DFT results

MACE-MPA-0 (machine-learned potential) gives a freestanding sheet of SnGeTeSe3 a formation energy per atom of -0.2 eV per atom.